We ran r²SCAN on a neutral Ti vacancy (V_Ti) in monoclinic TiGe3O8 in P2/m, #10 (supercell of 48 atoms) and found that its mean outward relaxation of the nearest neighbours around the defect is 0.099 Å and its displacement d_max of the most displaced host atom is 0.193 Å.

When a neutral Cd antisite on the Hg site (Cd_Hg) (site 2 of 3) in trigonal ordered Cd0.5Hg0.5Se in P3m1, #156 (supercell of 36 atoms) is calculated with r²SCAN, the mean outward relaxation of the nearest neighbours around the defect is -0.018 Å and the displacement d_max of the most displaced host atom is 0.018 Å.

When a neutral Al vacancy (next to 10 Al and 2 Ni) in NiAl7 in Fm-3m (64-atom cell) is calculated with r²SCAN, the mean outward relaxation of the nearest neighbours around the defect is -0.014 Å and the displacement d_max of the most displaced host atom is 0.186 Å.

We ran r²SCAN on a neutral Co antisite on the Ni site (Co_Ni) in tetragonal MgCoNi2C in P4/mmm, #123 (supercell of 30 atoms) and found that its mean outward relaxation of the nearest neighbours around the defect is -0.013 Å and its displacement d_max of the most displaced host atom is 0.026 Å.

When a neutral Cu vacancy (V_Cu) in tetragonal AuCu2InS4 in I-42m, #121 (supercell of 32 atoms) is calculated with r²SCAN, the mean outward relaxation of the nearest neighbours around the defect is 0.003 Å and the displacement d_max of the most displaced host atom is 0.266 Å.

When a neutral Cd-on-Mg antisite in Mg2Cd3S5 in Imm2 (30-atom cell) is calculated with r²SCAN, the mean outward relaxation of the nearest neighbours around the defect is 0.081 Å and the displacement d_max of the most displaced host atom is 0.087 Å.

When a neutral uranium-on-zinc antisite defect in UNi4Zn in F-43m, cubic (24-atom supercell) is calculated with PBEsol, the mean outward relaxation of the nearest neighbours around the defect is 0.005 Å and the displacement d_max of the most displaced host atom is 0.121 Å.

We ran r²SCAN on a neutral Mn antisite on the As site (Mn_As) (next to 6 Ti) in trigonal MnTi3C2As2 in P3m1, #156 (supercell of 32 atoms) and found that its mean outward relaxation of the nearest neighbours around the defect is 0.074 Å and its displacement d_max of the most displaced host atom is 0.085 Å.